Computed values

InAs (indium monoarsenide) (space group F-43m), (100) biaxial tension, equal in-plane strains, zero out-of-plane normal stress by r2SCAN meta-GGA -> true stress averaged over the two in-plane directions at ε_biax = 0.8% 0.61 GPa, true stress averaged over the two in-plane directions at ε_biax = 2% 1.48 GPa, true stress averaged over the two in-plane directions at ε_biax = 4% 2.74 GPa, true stress averaged over the two in-plane directions at ε_biax = 6% 3.86 GPa, true stress averaged over the two in-plane directions at ε_biax = 8% 4.84 GPa, true stress averaged over the two in-plane directions at ε_biax = 10% 5.70 GPa